The 189Os Mössbauer spectrum of Ra2AmOsO6 (Fm-3m) was studied in r²SCAN, where its Os quadrupole interaction eQV_zz equals 5.00 mm/s, its osmium electric field gradient (V_zz) equals 7.02 ×10²¹ V/m² and its EFG asymmetry parameter η at the Os site equals 0.00.
The 189Os Mössbauer spectrum of CsRuOsO6 (Imma) was studied in r²SCAN, where its Os quadrupole interaction eQV_zz equals -11.22 mm/s, its osmium electric field gradient (V_zz) equals -15.7 ×10²¹ V/m² and its EFG asymmetry parameter η at the Os site equals 0.84.
The 189Os Mössbauer spectrum of La7OsCl12 (R-3) was studied in r2SCAN+rVV10, where its Os quadrupole interaction eQV_zz equals -16.76 mm/s, its osmium electric field gradient (V_zz) equals -23.5 ×10²¹ V/m² and its EFG asymmetry parameter η at the Os site equals 0.04.
Within r2SCAN+rVV10, the 189Os Mössbauer spectrum of CuOsCl6 (C2/m) is found to have an Os quadrupole interaction eQV_zz of 10.14 mm/s, an osmium electric field gradient (V_zz) of 14.2 ×10²¹ V/m² and an EFG asymmetry parameter η at the Os site of 0.16.
The 189Os Mössbauer spectrum of ThOs2Ge2 (I4/mmm) was studied in r²SCAN, where its Os quadrupole interaction eQV_zz equals 3.96 mm/s, its osmium electric field gradient (V_zz) equals 5.55 ×10²¹ V/m² and its EFG asymmetry parameter η at the Os site equals 0.00.
Within r2SCAN+rVV10, the 189Os Mössbauer spectrum of OsF7 (P-1) is found to have an Os quadrupole interaction eQV_zz of 21.50 mm/s, an osmium electric field gradient (V_zz) of 30.2 ×10²¹ V/m² and an EFG asymmetry parameter η at the Os site of 0.49.
The 189Os Mössbauer spectrum of BaCoOsO6 (P312) was studied in r²SCAN, where its Os quadrupole interaction eQV_zz equals -14.81 mm/s, its osmium electric field gradient (V_zz) equals -20.8 ×10²¹ V/m² and its EFG asymmetry parameter η at the Os site equals 0.04.
The 189Os Mössbauer spectrum of OsOBrCl (Imm2) was studied in r2SCAN+rVV10, where its Os quadrupole interaction eQV_zz equals -25.87 mm/s, its osmium electric field gradient (V_zz) equals -36.3 ×10²¹ V/m² and its EFG asymmetry parameter η at the Os site equals 0.19.